Computed values

According to PET-MAD (a learned potential), the Ir Σ5(310) grain boundary with substitutional Si at the tight site has a segregation energy per point defect of -0.128 eV and a GB excess volume of 0.895 Å.